Formula	Space group	System	Theory	Remark	Result
wurtzite GaN	-	Na on the Ga site (Na_Ga), q = +1, S = 3/2, approximately C_3v symmetry	r2SCAN on HSE06 geometries	-	total spin population on the Ga atoms -0.08 electrons; total spin population on the N atoms 3.01 electrons; total spin population on the Na atoms 0.06 electrons
InGaZnO4	P2/m	Tc on Ga's site, Ga and Zn ordered in rows, charge +3, spin 1/2, about Cs symmetry	r2SCAN on HSE06 geometries	-	total spin population on the Ga atoms 0.01 electrons; total spin population on the In atoms 0.01 electrons; total spin population on the O atoms 0.29 electrons; total spin population on the Tc atoms 0.70 electrons; total spin population on the Zn atoms 0.00 electrons
zinc-blende GaP	F-43m	interstitial Ga, charge +2, spin 1/2, about Td symmetry	PBEsol on HSE06 geometries	-	total spin population on the Ga atoms 0.58 electrons; total spin population on the P atoms 0.42 electrons
β-Ga₂O₃	C2/m, monoclinic	Mg on the Ga site paired with an O monovacancy (Mg_Ga–V_O), 0 charge state, total spin 1/2, 3-coordinate O site (average O–Ga distance 1.91 Å) and 6-coordinate Ga site (average Ga–O distance 2.00 Å), approximate point group C1	PBEsol on HSE06 geometries	this charge is never the stable one	total spin population on the Ga atoms 0.56 electrons; total spin population on the Mg atoms 0.05 electrons; total spin population on the O atoms 0.39 electrons
Si-I	-	substitutional Ga paired with substitutional In (Ga_Si–In_Si), q = -1, S = 1/2, approximately C_3v symmetry	HSE06 hybrid DFT	-	total spin population on the Ga atoms 0.28 electrons; total spin population on the In atoms 0.23 electrons; total spin population on the Si atoms 0.49 electrons
α-quartz SiO2	P3221	Ga on Si's site next to interstitial H, charge +1, spin 1/2, about C1 symmetry	HSE06 hybrid DFT	HSE06, which gave the structure, may spread the hole too far	total spin population on the Ga atoms -0.01 electrons; total spin population on the H atoms 0.00 electrons; total spin population on the O atoms 1.02 electrons; total spin population on the Si atoms -0.02 electrons